{"compound": "tetragonal Rh2ZnIn", "space_group": "No. 123", "method": "r2SCAN", "absorption of a small sphere in water (400 to 700 nm) [μm²/μm³]": 18, "absorption of a small sphere in water (700 to 1350 nm) [μm²/μm³]": 7.0}
{"compound": "orthorhombic Ca3Cu2O5", "space_group": "No. 71", "method": "r2SCAN", "bulk over shear modulus": 1.80, "longitudinal sound speed [km/s]": 7.07, "transverse sound speed [km/s]": 3.99, "mean sound speed [km/s]": 4.44, "Debye temperature [K]": 576, "minimum lattice thermal conductivity [W/(m K)]": 1.6}
{"compound": "tetragonal LaCu2Sn2", "space_group": "No. 129", "method": "r2SCAN", "reflectance (450 nm) [%]": 51, "reflectance (550 nm) [%]": 52, "reflectance (633 nm) [%]": 53, "reflectance (650 nm) [%]": 54}
{"compound": "CuIrTe4", "space_group": "C2/m", "method": "r2SCAN+rVV10", "states at the Fermi level [per eV per atom]": 0.38}